Computed values

compound	symmetry	case	theory	remark	theoretical band gap [eV]
Sb4O7	P-1, no. 2	-	GAM	-	2.6
Ca4GeTe5	I4/mmm	-	hybrid DFT (HSE06)	-	1.6
PtZr3N(110)	Cmcm, no. 63	9.6 Å thick	hybrid DFT (HSE06)	-	0.0
V2ZrHfS8	C2/m, no. 12	-	rVV10	doubtful: the cells may differ in a second way, such as a distortion that only some of them made, so their differences needn't come from the stated change	0.0
AlPt6Ba2P(11-20)	R-3m, no. 166	9.8 Å thick	hybrid DFT (HSE06)	-	0.0
MnCrY2O6(010)	P21/c, no. 14	11.3 Å thick	hybrid DFT (HSE06)	not the ground state	2.5
AgBS2	C2/c	(001) surface, 6.9 Å film	DFT (PBEsol)	-	2.1
Pt3B2	R-3c, no. 167	-	MGGAC	-	0.0